monoclinic zirconium dioxide, Cl atom occupying an O lattice site, O site (3 × Zr, 2.05–2.16 Å), q = -1
functional: r²SCAN
remark: such values missed their lab check, which had only other elements
initial-state chemical shift of the zirconium 3d binding energy for one atom 4.0 Å from the centre of the defect, referenced to the perfect lattice: -0.24 eV
initial-state chemical shift of the zirconium 3d binding energy for one atom 4.6 Å from the centre of the defect, referenced to the perfect lattice: -0.30 eV
initial-state chemical shift of the zirconium 3d binding energy for one atom 5.2 Å from the centre of the defect, referenced to the perfect lattice: -0.53 eV
initial-state chemical shift of the zirconium 3d binding energy for one atom 5.3 Å from the centre of the defect, referenced to the perfect lattice: -0.74 eV

HfZrO4 (HZO) (Pc), C–C defect pair (C_O–C_O), polar orthorhombic phase, alternating Hf and Zr (001) layers, charge state +2, one O site coordinated by 2 Hf (2.04–2.13 Å) and 1 Zr (2.17 Å), the other by 2 Hf (2.04–2.14 Å) and 1 Zr (2.17 Å)
functional: r²SCAN
remark: such values missed their lab check, which had only other elements
initial-state chemical shift of the zirconium 3d binding energy for one atom 2.6 Å from the centre of the defect, referenced to the perfect lattice: 0.29 eV
initial-state chemical shift of the zirconium 3d binding energy for one atom 3.0 Å from the centre of the defect, referenced to the perfect lattice: 0.54 eV
initial-state chemical shift of the zirconium 3d binding energy for one atom 3.5 Å from the centre of the defect, referenced to the perfect lattice: 0.44 eV